Simulation summary

harmonic transition-state theory on RPBE//rev-vdW-DF2 run on the reaction Si2Cl6* → 2 SiCl3* on Si-terminated TaSi2(10-12) precovered with 5.2 I per nm², 1.53 nm² cell (remark: only an estimate, as no saddle converged; may be too fast, as any rise to the separated fragments isn't counted; the reactant is unbound in this method, so this means little) finished: lg(k_fwd/s⁻¹) at 200 °C = -8.5, lg(k_fwd/s⁻¹) at 300 °C = -4.5, lg(k_fwd/s⁻¹) at 400 °C = -1.7
harmonic transition-state theory on rev-vdW-DF2 run on reaction CH4* → CH3* + H* on Si-terminated tetragonal MoSi2(112) precovered with 6.5 CH3 per nm², surface cell area 1.24 nm² (remark: this method missed its lab check on clean surfaces' barriers; the surface itself rearranges; the layer has a lower arrangement that the search missed; may include a further rebuilding of the surface) finished: lg(k_fwd/s⁻¹) at 200 °C = -9.9, lg(k_fwd/s⁻¹) at 300 °C = -6.4, lg(k_fwd/s⁻¹) at 400 °C = -3.9
harmonic transition-state theory on optB88-vdW//rev-vdW-DF2 run on the reaction SiIN(CH3)2* → SiN(CH3)2* + I* on Si/Ti-terminated Ti5Si3(0001) (remark: the same calculation in rev-vdW-DF2 missed its lab check on barriers; the program warned about an electronic state) finished: lg(k_fwd/s⁻¹) at 200 °C = 2.8, lg(k_fwd/s⁻¹) at 300 °C = 4.6, lg(k_fwd/s⁻¹) at 400 °C = 5.8, log10 of the reverse rate constant in s⁻¹ at 300 °C, per site at unit coverages = -3.7
harmonic transition-state theory on rev-vdW-DF2 run on SiCl₄* → SiCl₃* + Cl* on Ni(111) (remark: this method missed its lab check on barriers) finished: lg(k_fwd/s⁻¹) at 200 °C = 8.8, lg(k_fwd/s⁻¹) at 300 °C = 9.4, lg(k_fwd/s⁻¹) at 400 °C = 9.9, log10 of the reverse rate constant in s⁻¹ at 300 °C, per site at unit coverages = -4.8, log10 γ at 300 °C, γ = reaction probability per gas-surface collision = -2.7
harmonic transition-state theory on r2SCAN+rVV10//rev-vdW-DF2 run on the reaction SiHBr* → SiH* + Br* on Mo(321) (remark: the same calculation in rev-vdW-DF2 missed its lab check on barriers; no saddle, as the path falls straight to the products) finished: lg(k_fwd/s⁻¹) at 200 °C = 10.6, log10 of the reverse rate constant in s⁻¹ at 300 °C, per site at unit coverages = -0.3
harmonic transition-state theory on RPBE//rev-vdW-DF2 run on SiH₂Cl₂* → SiH₂Cl* + Cl* on Si-terminated tetragonal WSi₂(112) with 14.5 preadsorbed Si atoms/nm², surface cell area 1.24 nm² (remark: the surface itself rearranges; the layer rearranges into a lower form than its reference; an adsorbed state may be short-lived; the search may have missed a lower arrangement of the layer) finished: lg(k_fwd/s⁻¹) at 200 °C = 5.5, lg(k_fwd/s⁻¹) at 300 °C = 6.6, lg(k_fwd/s⁻¹) at 400 °C = 7.4
harmonic transition-state theory on rev-vdW-DF2 run on Si₃H₈* → SiH₃SiH₂* + SiH₃* over CoSi(100) terminated by Co and Si, cyclopentadienyl precoverage 1.9 nm⁻², surface cell area 1.56 nm² (remark: this method missed its lab check on clean surfaces' barriers; an adsorbate has partly split; an adsorbed state may be short-lived; it may split as it lands) finished: lg(k_fwd/s⁻¹) at 200 °C = 8.8, lg(k_fwd/s⁻¹) at 300 °C = 9.5, lg(k_fwd/s⁻¹) at 400 °C = 10.1
harmonic transition-state theory on optB88-vdW//rev-vdW-DF2 run on surface reaction AlCl₃(ads) → AlCl₂(ads) + Cl(ads) on IrAl(110) (Al/Ir termination, Al precoverage 3.9 nm⁻²), surface cell area 1.02 nm² (remark: the same calculation in rev-vdW-DF2 missed its lab check on clean surfaces' barriers; it may split as it lands; may be too fast, as any rise to the separated fragments isn't counted) finished: lg(k_fwd/s⁻¹) at 200 °C = 5.5, lg(k_fwd/s⁻¹) at 300 °C = 6.8, lg(k_fwd/s⁻¹) at 400 °C = 7.7
harmonic transition-state theory on rev-vdW-DF2 run on reaction RuCp2* → Ru(Cp)* + (Cp)* on Al-terminated RuAl(100) precovered with 16.1 H per nm², surface cell area 1.61 nm² (remark: this method missed its lab check on clean surfaces' barriers; the saddle is mainly another motion than the bond's breaking; may be too fast, as any rise to the separated fragments isn't counted) finished: lg(k_fwd/s⁻¹) at 200 °C = -1.6, lg(k_fwd/s⁻¹) at 300 °C = 0.8, lg(k_fwd/s⁻¹) at 400 °C = 2.5
harmonic transition-state theory on r2SCAN+rVV10//rev-vdW-DF2 run on *Ni(PF₃)₄ → *Ni(PF₃)₃ + *PF₃ on NiAl(110) (Al/Ni-terminated, Ni precoverage 21.9 nm⁻²), surface cell area 1.64 nm² (remark: the same calculation in rev-vdW-DF2 missed its lab check on clean surfaces' barriers; may include the slab's own magnetism; the program warned about an electronic state; only an estimate, as no saddle converged; may be too fast, as any rise to the separated fragments isn't counted; further bonds break past the saddle) finished: lg(k_fwd/s⁻¹) at 200 °C = 8.6, lg(k_fwd/s⁻¹) at 300 °C = 9.0, lg(k_fwd/s⁻¹) at 400 °C = 9.3, log10 γ at 300 °C, γ = reaction probability per gas-surface collision = -2.0
harmonic transition-state theory on r2SCAN+rVV10//rev-vdW-DF2 run on surface reaction CHNH* → CH* + NH* on θ-phase CuAl₂(101) (Al/Cu termination) (remark: the same calculation in rev-vdW-DF2 missed its lab check on barriers) finished: lg(k_fwd/s⁻¹) at 200 °C = -0.2, lg(k_fwd/s⁻¹) at 300 °C = 2.1, lg(k_fwd/s⁻¹) at 400 °C = 3.7, log10 of the reverse rate constant in s⁻¹ at 300 °C, per site at unit coverages = -1.8
harmonic transition-state theory on optB88-vdW//rev-vdW-DF2 run on reaction (EtCp)* → cyclo[C(CHCH3)CHCHCHCH]* + H* on Co/Si-terminated CoSi2(110) (remark: the same calculation in rev-vdW-DF2 missed its lab check on barriers) finished: lg(k_fwd/s⁻¹) at 200 °C = 10.4, lg(k_fwd/s⁻¹) at 300 °C = 10.5, lg(k_fwd/s⁻¹) at 400 °C = 10.6, log10 of the reverse rate constant in s⁻¹ at 300 °C, per site at unit coverages = 9.5
harmonic transition-state theory on rev-vdW-DF2 run on CH₂CHCH₂* → CH₂CHCH* + H* on Rh(100) (remark: this method missed its lab check on barriers) finished: lg(k_fwd/s⁻¹) at 200 °C = 10.2, lg(k_fwd/s⁻¹) at 300 °C = 10.6, lg(k_fwd/s⁻¹) at 400 °C = 10.9, log10 of the reverse rate constant in s⁻¹ at 300 °C, per site at unit coverages = 8.6
harmonic transition-state theory on rev-vdW-DF2 run on bond cleavage in H₂O₂* yielding OOH* and H* on the (111) facet of Ir after preadsorption of 1.9 C5H4Et per nm², surface cell area 1.61 nm² (remark: this method missed its lab check on clean surfaces' barriers) finished: lg(k_fwd/s⁻¹) at 200 °C = 10.2, lg(k_fwd/s⁻¹) at 300 °C = 10.6, lg(k_fwd/s⁻¹) at 400 °C = 10.9
harmonic transition-state theory on optB88-vdW//rev-vdW-DF2 run on reaction AlH2(hfac)* → AlH(hfac)* + H* on Al/Cu-terminated η2-CuAl(001) (axes b < c < a), hfac: hexafluoroacetylacetonate (remark: the same calculation in rev-vdW-DF2 missed its lab check on barriers) finished: lg(k_fwd/s⁻¹) at 200 °C = 7.6, lg(k_fwd/s⁻¹) at 300 °C = 8.6, lg(k_fwd/s⁻¹) at 400 °C = 9.3, log10 of the reverse rate constant in s⁻¹ at 300 °C, per site at unit coverages = 8.5, log10 γ at 300 °C, γ = reaction probability per gas-surface collision = 0.0
harmonic transition-state theory on optB88-vdW//rev-vdW-DF2 run on bond cleavage in Mo(NH)I₃* yielding MoNI₃* and H* on the Mo/N-terminated (001) facet of β-phase Mo₂N (remark: the same calculation in rev-vdW-DF2 missed its lab check on barriers; the program warned about an electronic state; further bonds break past the saddle) finished: lg(k_fwd/s⁻¹) at 200 °C = 3.5, lg(k_fwd/s⁻¹) at 300 °C = 5.2, lg(k_fwd/s⁻¹) at 400 °C = 6.4, log10 of the reverse rate constant in s⁻¹ at 300 °C, per site at unit coverages = 2.1